thermal ALD of Al3Ti on Al-terminated Al3Ti(110) from Ti(CH3)Cl3, then AlCl3, then H2, doses: 10 Pa for 2 s then 100 Pa for 10 s then 100 Pa for 10 s, with 5 s purges; a mean-field microkinetic model on optB88-vdW//rev-vdW-DF2 (worse than guessing on published processes) (remark: this model missed its lab check; the model has no sink for the precursor's carbon, so any that stays limits growth; saturation is unsure, as dense layers rebuild the surface; no growth of Al3Ti; that may be false, as this functional puts deposition too far uphill); net growth per cycle (GPC) of Al at 100 °C 0.00 atoms/nm²; net growth per cycle (GPC) of Ti at 100 °C 0.00 atoms/nm²